DFT results

P₁₄Sr₃ (P2₁/c, monoclinic), hole carriers; r2SCAN with spin–orbit coupling; thermopower at 300 K for a doping level of 1e+18 cm⁻³ 684 μV/K; thermopower at 300 K for a doping level of 1e+19 cm⁻³ 486 μV/K; thermopower at 300 K for a doping level of 1e+20 cm⁻³ 291 μV/K; thermopower at 300 K for a doping level of 1e+21 cm⁻³ 113 μV/K